DFT results

Formula & Symmetry & System & Functional & Result \\
\hline
orthorhombic Ir2Ni & Fmmm & - & DFT-PBEsol & cell length a 3.788 Å; length of lattice vector b 3.789 Å; lattice parameter c 10.80 Å; crystallographic density D_x 18.98 g/cc; mean nearest-neighbour distance 2.590 Å \\
tetragonal SrTi2HfO6 & P4/mmm & 4 GPa & DFT (r2SCAN) & cell length a 3.853 Å; lattice parameter c 7.605 Å; crystallographic density D_x 6.734 g/cc; mean nearest-neighbour distance 2.050 Å; shortest Sr–X distance (X in the first shell) 2.725 Å; longest Sr bond length in the first coordination shell 2.885 Å \\
tetragonal Sc4CoCu3 & P4/mmm & - & DFT (r2SCAN) & cell length a 3.215 Å; lattice parameter c 12.88 Å; crystallographic density D_x 5.358 g/cc; mean nearest-neighbour distance 2.774 Å \\
tetragonal Sn5SSe3Te & I4mm & -1% axial strain in the [001] direction & hybrid DFT (HSE06) & cell length a 4.279 Å; lattice parameter c 30.38 Å; crystallographic density D_x 5.911 g/cc; mean nearest-neighbour distance 2.825 Å; shortest Te–X distance (X in the first shell) 3.032 Å; longest Te bond length in the first coordination shell 3.277 Å \\
tetragonal Ti2MnIn & P4/mmm & - & DFT (r2SCAN) & cell length a 3.082 Å; lattice parameter c 6.715 Å; crystallographic density D_x 6.910 g/cc; mean nearest-neighbour distance 2.670 Å; shortest Ti–X distance (X in the first shell) 2.580 Å; longest Ti bond length in the first coordination shell 3.082 Å \\
monoclinic NaMg2AlSeS3 & Cm & under biaxial strain of -2% in the (010) plane & hybrid DFT (HSE06) & cell length a 8.332 Å; length of lattice vector b 8.759 Å; lattice parameter c 6.502 Å; crystallographic density D_x 2.458 g/cc; mean nearest-neighbour distance 2.371 Å; shortest Se–X distance (X in the first shell) 2.369 Å \\
orthorhombic Ti2Pd3NiGe3 & Amm2 & - & DFT (r2SCAN) & cell length a 3.705 Å; length of lattice vector b 11.29 Å; lattice parameter c 6.514 Å; crystallographic density D_x 8.429 g/cc; mean nearest-neighbour distance 2.534 Å; shortest Ge–X distance (X in the first shell) 2.446 Å \\
trigonal TiTa2S2Se4 & P3m1 & - & r2SCAN+D3(BJ) & cell length a 3.414 Å; lattice parameter c 19.41 Å; crystallographic density D_x 6.695 g/cc; mean nearest-neighbour distance 2.543 Å \\
tetragonal CsCaP & P4/nmm & - & hybrid DFT (HSE06) & cell length a 5.093 Å; lattice parameter c 8.106 Å; crystallographic density D_x 3.222 g/cc; mean nearest-neighbour distance 3.164 Å \\
monoclinic Cu4ZnCdGe2S2Se6 & Cm & 3 GPa & hybrid DFT (HSE06) & cell length a 10.91 Å; length of lattice vector b 7.863 Å; lattice parameter c 7.820 Å; crystallographic density D_x 5.518 g/cc; mean nearest-neighbour distance 2.315 Å; shortest Zn–X distance (X in the first shell) 2.379 Å \\
tetragonal Li3UO4 & I4/mmm & - & DFT-PBEsol & cell length a 4.436 Å; lattice parameter c 8.381 Å; crystallographic density D_x 6.501 g/cc; mean nearest-neighbour distance 2.073 Å \\
monoclinic C2H12Ga2N2 & P21/c & 1.5 GPa & HSE06+D3 & cell length a 4.874 Å; length of lattice vector b 7.004 Å; lattice parameter c 10.09 Å; crystallographic density D_x 2.177 g/cc; mean nearest-neighbour distance 1.227 Å; shortest N–X distance (X in the first shell) 1.019 Å \\
orthorhombic Co3Cu3Sn2 & Pmmm & +1% axial strain in the [010] direction & DFT-PBEsol & cell length a 3.759 Å; length of lattice vector b 3.818 Å; lattice parameter c 7.193 Å; crystallographic density D_x 9.729 g/cc; mean nearest-neighbour distance 2.597 Å; shortest Sn–X distance (X in the first shell) 2.601 Å \\
trigonal Nb5WC3N3 & P3m1 & - & DFT (r2SCAN) & cell length a 2.979 Å; lattice parameter c 17.21 Å; crystallographic density D_x 9.118 g/cc; mean nearest-neighbour distance 2.209 Å; shortest W–X distance (X in the first shell) 2.172 Å; longest W bond length in the first coordination shell 2.213 Å \\
hexagonal Ti4GeC2P & P-6m2 & +0.5% axial strain in the [11-20] direction & DFT (r2SCAN) & cell length a 3.146 Å; lattice parameter c 12.14 Å; crystallographic density D_x 5.080 g/cc; mean nearest-neighbour distance 2.263 Å; shortest Ge–X distance (X in the first shell) 2.743 Å; longest Ge bond length in the first coordination shell 2.744 Å \\
rhombohedral Sc2InS & R-3m & -1.5% axial strain in the [1-100] direction & DFT (r2SCAN) & cell length a 3.535 Å; lattice parameter c 22.80 Å; crystallographic density D_x 4.740 g/cc; mean nearest-neighbour distance 2.671 Å; shortest S–X distance (X in the first shell) 2.535 Å; longest S bond length in the first coordination shell 2.546 Å \\